With r²SCAN, we obtain for Ba8Sr2Zn (space group #71) an average Bader volume per Ba atom of 54.8 Å3, an average Bader volume per Sr atom of 75.7 Å3 and an average Bader volume per Zn atom of 61.0 Å3.

With r²SCAN, we obtain for BaSrMgF6 (space group #163) a Ba 5p electron count per atom (filled states) of 5.9, an occupied Ba 5p band center relative to the valence band maximum of -8.37 eV, a F 2p electron count per atom (filled states) of 5.8 and an occupied F 2p band center relative to the valence band maximum of -0.87 eV.

Calculations on La6NiAu2 (space group P21/c) with r²SCAN yield a N(EF) with SOC of 1.07 per eV per atom.

Calculations on Ta2NiAl3 (space group #166) with r²SCAN (remark: metallic, and in good metals electrons carry most of the heat) yield a Wiedemann–Franz electronic thermal conductivity at 300 K of 34 W/(m·K), a Pugh's ratio B/G of 1.38, a longitudinal sound velocity of 6.16 km s⁻¹, a shear-wave speed cs of 3.74 km s⁻¹, a Debye velocity of 4.13 km s⁻¹, a Debye temperature TD of 503 K and a κ_min of 1.3 W/(m·K).

Calculations on CaBi2S4 (space group R-3m) with HSE06 yield a calculated bandgap energy of 1.86 eV.

With r2SCAN+rVV10, we obtain for Ba3Th2HfAs6 (space group #12) a formation energy from the elements of -1.46 eV atom⁻¹.

Calculations on Na2MnI2Br2 (space group Cmmm) with r2SCAN+U+rVV10 shifted to the HSE06 gap yield an optical absorption edge at 1 μm⁻¹ (direct transitions only) of 4.42 eV, a calculated absorption onset energy minus bandgap of 0.71 eV, an optical absorption edge at 10 μm⁻¹ (direct transitions only) of 5.02 eV, a linear absorption coefficient (direct transitions, 589 nm) of 0.00 per μm and a theoretical maximum power conversion efficiency of a 0.5 μm thick solar cell from direct absorption of 0.0 %.

Calculations on Li4Tb3DyTe8 (space group R-3m) with r2SCAN+rVV10 yield an electron mass m* in the basal (ab) plane of 0.36 m_e and an effective electron mass in the c direction of 0.49 m_e.

With r2SCAN + spin-orbit coupling, we obtain for RbLaIn2Cl6 (space group #146) a spin-orbit-induced spin splitting in the valence band of 0.00 meV and a SOC-induced conduction-band spin splitting of 30 meV.

With HSE06, we obtain for Y2GeAt2 (space group #166) a calculated bandgap energy of 0.56 eV.

With r²SCAN, we obtain for Mg2NiSn (space group #194) an electric field gradient (EFG) Vzz at magnesium nuclei of -0.40 ×10²¹ V/m², an electric field gradient asymmetry η at the magnesium nucleus of 0.00, a magnitude of CQ(Mg) of 1.91 MHz, a Mg NQR frequency ν_NQR (highest line) of 0.572 MHz, an electric field gradient (EFG) Vzz at nickel nuclei of 2.13 ×10²¹ V/m² and an electric field gradient asymmetry η at the nickel nucleus of 0.00.

With r²SCAN, we obtain for CrAl2 (space group #63) an average Cr Bader charge of -0.65 e and an average Al Bader charge of 0.32 e.

With r²SCAN, we obtain for HfNi15Sb4 (space group P4/mmm) a Sb 5p electron count per atom (filled states) of 3.6 and a DOS-weighted average of E − EF over occupied Sb 5p states of -5.49 eV.

With r2SCAN+rVV10, we obtain for KGaSe3 (space group #1) an average Bader volume per K atom of 22.9 Å3, an average Bader volume per Ga atom of 14.2 Å3 and an average Bader volume per Se atom of 35.9 Å3.

Calculations on alpha-alumina with r2SCAN + spin-orbit coupling yield a spin-orbit-induced spin splitting in the valence band of 0.00 meV, a spin-splitting coefficient αVB of 0.00 eV Å, a SOC-induced conduction-band spin splitting of 0.00 meV and a spin-splitting parameter α of the conduction band of 0.00 eV Å.

Calculations on Pd3CuGa4 (space group #146) with r²SCAN yield a ρ × λ (worst axis) of 22.8 ×10⁻¹⁶ Ω m².